Computed values

## amorphous InGaZnO4 of low density (4.75 g/cm³), O atom (bonded to 2 In, 1 Ga and 1 Zn; to 1 In, 1 Ga and 1 Zn without the defect; 3.83 Å from the defect) at interstitial H (charge +1; as a hydroxyl; nearest metals Ga at 2.5 Å, Ga at 2.7 Å, In at 2.8 Å, Ga at 3.3 Å and Ga at 3.9 Å)
r²SCAN results
remark: such values missed their lab check; a learned potential made the glass; includes a lasting rearrangement of the glass
¹⁷O quadrupole coupling constant (C_Q): -2.91 MHz
EFG tensor asymmetry: 0.47

## amorphous In-Ga-Zn oxide (In:Ga:Zn = 4:2:3), O atom (bonded to 2 In and 1 Ga; 2.85 Å from the defect) at an O vacancy holding one H (charge +1; as H on metal; the missing O was bonded to 2 In and 1 Ga; nearest metals Ga at 1.6 Å, In at 2.1 Å, In at 2.9 Å, In at 3.1 Å and Ga at 3.2 Å)
HSE06 on r2SCAN geometries results
remark: such values missed their lab check; a learned potential made the glass
¹⁷O quadrupole coupling constant (C_Q): 4.64 MHz

## amorphous In-Ga-Zn-O (In:Ga:Zn = 1:3:6), O atom (bonded to 1 Ga and 3 Zn; 2.65 Å from the defect) at interstitial H (charge -1; as H on metal; nearest metals Zn at 1.7 Å, Zn at 1.7 Å, Ga at 2.6 Å, Zn at 2.7 Å and Ga at 3.0 Å)
r²SCAN results
remark: such values missed their lab check; a learned potential made the glass; usually not the lowest form at this charge
¹⁷O quadrupole coupling constant (C_Q): -3.26 MHz
EFG tensor asymmetry: 0.78

## In-Zn-O in the amorphous phase (In:Zn at. ratio 2:1), O atom (bonded to 1 In and 3 Zn at 1.97 to 2.06 Å), quenched, defect-free, sample ID 1
r2SCAN with semicore states results
remark: such values missed their lab check; a learned potential made the glass; the sign means little, as η is near 1
¹⁷O quadrupole coupling constant (C_Q): -0.86 MHz

## amorphous In-Ga-Zn-O (In:Ga:Zn = 1:2:1), O atom (bonded to 2 Ga and 1 Zn at 1.86 to 2.06 Å), quenched, defect-free, sample ID 1
HSE06 on r2SCAN geometries results
remark: such values missed their lab check; a learned potential made the glass
¹⁷O quadrupole coupling constant (C_Q): 3.79 MHz

## amorphous In-Ga-Zn oxide (In:Ga:Zn = 3:1:2), O atom (bonded to 2 In and 1 Zn; to 2 In, 1 Ga and 1 Zn without the defect; 2.34 Å from the defect) at an O vacancy holding one H (charge -1; as H on metal; the missing O was bonded to 3 In and 1 Zn; nearest metals Zn at 1.7 Å, In at 2.1 Å, In at 2.4 Å, In at 2.5 Å and In at 3.5 Å)
HSE06 on r2SCAN geometries results
remark: such values missed their lab check; a learned potential made the glass; it may ionize in a larger cell; metals trap two of the electrons, and in HSE06 such forms are almost never as stable as charge +1
¹⁷O quadrupole coupling constant (C_Q): -2.56 MHz

## amorphous In-Ga-Zn oxide (In:Ga:Zn = 2:1:2), O atom (bonded to 2 In and 2 Zn; 3.85 Å from the defect) at an O vacancy (charge +2; the missing O was bonded to 2 In, 1 Ga and 1 Zn; nearest metals Zn at 1.9 Å, Ga at 2.0 Å, In at 2.4 Å, In at 2.6 Å and Ga at 3.3 Å)
HSE06 on r2SCAN geometries results
remark: such values missed their lab check; a learned potential made the glass
¹⁷O quadrupole coupling constant (C_Q): 3.05 MHz

## amorphous In-Ga-Zn-O (In:Ga:Zn = 5:1:6), O atom (bonded to 2 In, 1 Ga and 1 Zn at 1.89 to 2.44 Å), quenched, defect-free, sample ID 1
LAK on r2SCAN geometries results
remark: such values missed their lab check; a learned potential made the glass
¹⁷O quadrupole coupling constant (C_Q): -2.82 MHz

## Ga-Zn-O in the amorphous phase (Ga:Zn at. ratio 5:1), O atom (bonded to 3 Ga; 2.62 Å from the defect) at interstitial H (charge +1; as a hydroxyl; nearest metals Ga at 2.3 Å, Ga at 2.4 Å, Zn at 2.4 Å, Ga at 2.7 Å and Ga at 2.8 Å)
LAK on r2SCAN geometries results
remark: such values missed their lab check; a learned potential made the glass
¹⁷O quadrupole coupling constant (C_Q): 4.08 MHz

## In-Ga-O in the amorphous phase (In:Ga at. ratio 1:2), O atom (bonded to 2 In and 2 Ga at 2.05 to 2.17 Å), quenched, defect-free, sample ID 1
LAK on r2SCAN geometries results
remark: such values missed their lab check; a learned potential made the glass
¹⁷O quadrupole coupling constant (C_Q): -2.33 MHz

## amorphous In-Ga-Zn oxide (In:Ga:Zn = 3:1:1), O atom (bonded to 2 In and 2 Zn; 2.77 Å from the defect) at interstitial H (charge -1; as H on metal; nearest metals Zn at 1.7 Å, In at 1.9 Å, In at 3.0 Å, In at 3.3 Å and Ga at 3.4 Å)
LAK on r2SCAN geometries results
remark: such values missed their lab check; a learned potential made the glass; usually not the lowest form at this charge; the sign means little, as η is near 1
¹⁷O quadrupole coupling constant (C_Q): -1.54 MHz

## amorphous Ga2O3, O atom (bonded to 3 Ga at 1.87 to 1.99 Å), defect-free, quenched sample 3
r²SCAN results
remark: such values missed their lab check; a learned potential made the glass
¹⁷O quadrupole coupling constant (C_Q): 4.59 MHz
EFG tensor asymmetry: 0.34

## Ga-Zn-O in the amorphous phase (Ga:Zn at. ratio 1:1), O atom (bonded to 1 Ga and 3 Zn; 3.34 Å from the defect) at interstitial H (charge -1; as H on metal; nearest metals Zn at 1.7 Å, Zn at 1.9 Å, Ga at 2.4 Å, Ga at 3.2 Å and Zn at 3.3 Å)
r²SCAN results
remark: such values missed their lab check; a learned potential made the glass; usually not the lowest form at this charge
¹⁷O quadrupole coupling constant (C_Q): 4.06 MHz
EFG tensor asymmetry: 0.63

## amorphous In-Ga-Zn-O (In:Ga:Zn = 10:1:1), O atom (bonded to 3 In and 1 Zn; 3.70 Å from the defect) at interstitial H (charge +1; as a hydroxyl; nearest metals In at 2.5 Å, In at 2.7 Å, Zn at 2.7 Å, In at 2.9 Å and In at 3.1 Å)
r²SCAN results
remark: such values missed their lab check; a learned potential made the glass; the sign means little, as η is near 1
¹⁷O quadrupole coupling constant (C_Q): -0.62 MHz
EFG tensor asymmetry: 0.96

## In-Ga-O in the amorphous phase (In:Ga at. ratio 3:1), O atom (bonded to 2 In and 1 Ga at 1.85 to 2.22 Å), quenched, defect-free, sample ID 2
LAK on r2SCAN geometries results
remark: such values missed their lab check; a learned potential made the glass
¹⁷O quadrupole coupling constant (C_Q): -4.42 MHz

## amorphous In-Zn oxide (In:Zn = 1:2), O atom (bonded to 4 Zn; 3.77 Å from the defect) at an O vacancy holding two H (charge 0; as two H on metals; the missing O was bonded to 2 In and 2 Zn; nearest metals Zn at 1.9 Å, In at 2.1 Å, In at 2.2 Å, Zn at 3.0 Å and Zn at 3.3 Å)
r²SCAN results
remark: such values missed their lab check; a learned potential made the glass
¹⁷O quadrupole coupling constant (C_Q): -0.86 MHz
EFG tensor asymmetry: 0.51

## Ga-Zn-O in the amorphous phase (Ga:Zn at. ratio 1:5), O atom (bonded to 1 Ga and 2 Zn; 3.35 Å from the defect) at interstitial H (charge -1; as a hydroxyl; nearest metals Zn at 2.3 Å, Zn at 2.4 Å, Ga at 2.5 Å, Zn at 2.5 Å and Zn at 2.6 Å)
HSE06 on r2SCAN geometries results
remark: such values missed their lab check; a learned potential made the glass; it may ionize in a larger cell; metals trap two of the electrons, and in HSE06 such forms are almost never as stable as charge +1; includes a lasting rearrangement of the glass; the sign means little, as η is near 1
¹⁷O quadrupole coupling constant (C_Q): 3.65 MHz

## In-Ga-O in the amorphous phase (In:Ga at. ratio 1:5), O atom (bonded to 2 In and 1 Ga; 3.99 Å from the defect) at an O vacancy (charge +2; the missing O was bonded to 1 In and 3 Ga; nearest metals In at 2.0 Å, Ga at 2.2 Å, Ga at 2.4 Å, Ga at 2.8 Å and Ga at 3.3 Å)
HSE06 on r2SCAN geometries results
remark: such values missed their lab check; a learned potential made the glass; includes a lasting rearrangement of the glass
¹⁷O quadrupole coupling constant (C_Q): 5.84 MHz

## amorphous In-Ga-Zn-O (In:Ga:Zn = 1:1:4), O atom (bonded to 1 Ga and 3 Zn; 3.06 Å from the defect) at interstitial H (charge +1; as a hydroxyl; nearest metals Ga at 2.5 Å, Zn at 2.5 Å, Zn at 2.6 Å, Zn at 2.7 Å and In at 2.8 Å)
LAK on r2SCAN geometries results
remark: such values missed their lab check; a learned potential made the glass
¹⁷O quadrupole coupling constant (C_Q): 2.57 MHz

## In-Zn-O in the amorphous phase (In:Zn at. ratio 1:1), O atom (bonded to 2 In and 2 Zn; 2.86 Å from the defect) at an O vacancy holding one H (charge +1; as H on metal; the missing O was bonded to 2 In and 1 Zn; nearest metals Zn at 1.9 Å, In at 1.9 Å, In at 2.1 Å, Zn at 3.4 Å and Zn at 3.5 Å)
r²SCAN results
remark: such values missed their lab check; a learned potential made the glass
¹⁷O quadrupole coupling constant (C_Q): -2.74 MHz
EFG tensor asymmetry: 0.76

## amorphous In-Ga-Zn-O (In:Ga:Zn = 1:1:2), O atom (bonded to 2 In and 2 Zn; 3.63 Å from the defect) at interstitial H (charge -1; as a hydroxyl; nearest metals Ga at 2.5 Å, Zn at 2.8 Å, In at 2.9 Å, Ga at 3.0 Å and Zn at 3.3 Å)
r²SCAN results
remark: such values missed their lab check; a learned potential made the glass; metals trap two of the electrons, and in HSE06 such forms are almost never as stable as charge +1; includes a lasting rearrangement of the glass
¹⁷O quadrupole coupling constant (C_Q): 3.18 MHz
EFG tensor asymmetry: 0.35

## amorphous In-Ga-Zn-O (In:Ga:Zn = 5:1:3), O atom (bonded to 3 In and 1 Zn; 2.46 Å from the defect) at an O vacancy (charge +2; the missing O was bonded to 4 In; nearest metals In at 2.2 Å, In at 2.4 Å, In at 2.4 Å, In at 2.4 Å and Zn at 3.6 Å)
HSE06 on r2SCAN geometries results
remark: such values missed their lab check; a learned potential made the glass; the sign means little, as η is near 1
¹⁷O quadrupole coupling constant (C_Q): 2.96 MHz

## amorphous In-Ga-Zn-O (In:Ga:Zn = 2:2:1), O atom (bonded to 3 In; 3.85 Å from the defect) at interstitial H (charge -1; as H on metal; nearest metals Zn at 1.6 Å, In at 2.0 Å, In at 3.3 Å, Ga at 3.4 Å and In at 3.6 Å)
LAK on r2SCAN geometries results
remark: such values missed their lab check; a learned potential made the glass; usually not the lowest form at this charge; includes a lasting rearrangement of the glass
¹⁷O quadrupole coupling constant (C_Q): 4.12 MHz

## In-Zn-O in the amorphous phase (In:Zn at. ratio 1:3), O atom (bonded to 2 In and 2 Zn; 3.14 Å from the defect) at an O vacancy holding one H (charge +1; as H on metal; the missing O was bonded to 2 In and 1 Zn; nearest metals Zn at 1.8 Å, In at 2.1 Å, Zn at 2.7 Å, In at 2.7 Å and Zn at 2.9 Å)
r²SCAN results
remark: such values missed their lab check; a learned potential made the glass; includes a lasting rearrangement of the glass
¹⁷O quadrupole coupling constant (C_Q): 3.46 MHz
EFG tensor asymmetry: 0.21

## Ga-Zn-O in the amorphous phase (Ga:Zn at. ratio 1:2), O atom (bonded to 2 Ga; 3.91 Å from the defect) at interstitial H (charge +1; as a hydroxyl; nearest metals Ga at 2.4 Å, Zn at 2.5 Å, Zn at 2.5 Å, Zn at 2.6 Å and Zn at 2.8 Å)
LAK on r2SCAN geometries results
remark: such values missed their lab check; a learned potential made the glass; includes a lasting rearrangement of the glass; the sign means little, as η is near 1
¹⁷O quadrupole coupling constant (C_Q): 4.24 MHz

## amorphous In-Ga-Zn-O (In:Ga:Zn = 4:1:1), O atom (bonded to 2 In and 2 Zn at 1.96 to 2.31 Å), quenched, defect-free, sample ID 4
r2SCAN with semicore states results
remark: such values missed their lab check; a learned potential made the glass
¹⁷O quadrupole coupling constant (C_Q): 1.04 MHz

## amorphous In-Ga-Zn-O (In:Ga:Zn = 2:1:3), O atom (bonded to 1 In and 3 Zn; 2.84 Å from the defect) at an O vacancy (charge +2; the missing O was bonded to 1 In, 1 Ga and 2 Zn; nearest metals Zn at 1.8 Å, In at 2.1 Å, Zn at 2.5 Å, Ga at 2.7 Å and Zn at 3.1 Å)
r²SCAN results
remark: such values missed their lab check; a learned potential made the glass; includes a lasting rearrangement of the glass
¹⁷O quadrupole coupling constant (C_Q): -4.10 MHz
EFG tensor asymmetry: 0.58

## In-Ga-O in the amorphous phase (In:Ga at. ratio 2:1), O atom (bonded to 2 In and 1 Ga; 1.87 Å from the defect) at interstitial H (charge +1; as a hydroxyl; nearest metals In at 2.5 Å, In at 2.6 Å, Ga at 2.6 Å, In at 2.6 Å and In at 2.7 Å)
LAK on r2SCAN geometries results
remark: such values missed their lab check; a learned potential made the glass
¹⁷O quadrupole coupling constant (C_Q): -3.61 MHz